Computed values

When Cl_O in amorphous Ga-Zn oxide (Ga:Zn = 5:1) (at an O site originally bonded to Ga at 1.86 Å, Ga at 1.86 Å, Ga at 1.95 Å, Fermi level at the conduction band minimum, against ½Cl2 and ½O2) is calculated with HSE06 (remark: a learned potential made the glass; not checked against measurements; one site in one model; includes a lasting rearrangement of the glass), the formation energy (charge +1) is 2.14 eV.
When Ga on As's site near the interface of Al2O3 on As-terminated GaAs(001) (3.4 Å into the GaAs from interface 2, the lower As-terminated (001) face of GaAs against Al2O3, at a site bonded to 4 Ga, Fermi level at the VBM of GaAs, against α-Ga and grey As) is calculated with r²SCAN (remark: one site in one model; not checked against measurements), the formation energy (charge -1) is 2.18 eV and the formation energy (charge -2) is 2.77 eV.
We ran rev-vdW-DF2 on SiH3SiH2 adsorbed on Si-terminated CoSi2(111) precovered with 1.3 iPr-amd per nm² (1.49 nm² cell, iPr-amd: N,N'-diisopropylacetamidinate) (remark: this method missed its lab check on clean surfaces) and found that its formation energy (against SiH4(g) and H2(g)) is -0.79 eV.
We ran r²SCAN on In on As's site near the interface of HfO2 on In-terminated InAs(001) (5.0 Å into the InAs from interface 2, the lower cation-terminated (001) face of InAs against HfO2, at a site bonded to 4 In, Fermi level at the VBM of InAs, against tetragonal In and grey As) (remark: one site in one model; includes a wider rearrangement of the stack; its depth differs with its charge; not checked against measurements) and found that its formation energy (charge +4) is 3.24 eV.